{"compound": "Pd₃B(010)", "space_group": "#62", "method": "r²SCAN", "remark": "on (010), next to Pd", "energy barrier for dissociating gaseous H₂O on the surface (r²SCAN) [eV]": 0.66, "r2SCAN E_act for H₂O_ads dissociation [eV]": 1.25, "transition-state (TS) energy for H₂O splitting at the r2SCAN level [eV]": 0.658, "r2SCAN dissociative adsorption energy of H₂O (adjacent fragments) [eV]": -0.08}
{"compound": "stannite Cu₂CdGeTe₄(102)", "method": "r²SCAN", "remark": "on (102), O next to Ge, H to Te", "energy barrier for dissociating gaseous H₂O on the surface (r²SCAN) [eV]": 0.31, "r2SCAN E_act for H₂O_ads dissociation [eV]": 0.92, "transition-state (TS) energy for H₂O splitting at the r2SCAN level [eV]": 0.31, "r2SCAN dissociative adsorption energy of H₂O (adjacent fragments) [eV]": -0.18}
{"compound": "BaPdIn2Sn", "space_group": "I4mm", "system": "(001) surface", "method": "r²SCAN", "remark": "on the Ba side of (001), with the saddle 0.02 eV below the gas", "energy barrier for dissociating gaseous H₂O on the surface (r²SCAN) [eV]": 0.00}
{"compound": "Sc₃NiGe₂(010)", "space_group": "#62", "method": "r²SCAN", "remark": "on (010), with the saddle 1.24 eV below the gas", "energy barrier for dissociating gaseous H₂O on the surface (r²SCAN) [eV]": 0.00}
{"compound": "Ti₃CdC₂ MAX phase(0001)", "method": "the study of a molecule's splitting in DFT (r2SCAN, on a path from the gas that only a learned potential relaxed)", "remark": "on the Ti side of (0001)", "energy barrier for dissociating gaseous H₂O on the surface (r²SCAN) [eV]": 0.00}
{"compound": "HfTiSb(112)", "space_group": "#139", "method": "r²SCAN", "remark": "on (112), with the saddle 0.53 eV below the gas", "energy barrier for dissociating gaseous H₂O on the surface (r²SCAN) [eV]": 0.00}
{"compound": "Hf6N", "space_group": "P-31c", "system": "(11-22) surface", "method": "r²SCAN", "remark": "on (11−22), with the saddle 0.88 eV below the gas", "energy barrier for dissociating gaseous H₂O on the surface (r²SCAN) [eV]": 0.00}
{"compound": "Ta₈Sn(110)", "space_group": "#139", "method": "r²SCAN", "remark": "on the Ta side of (110), with the saddle 0.61 eV below the gas", "energy barrier for dissociating gaseous H₂O on the surface (r²SCAN) [eV]": 0.00}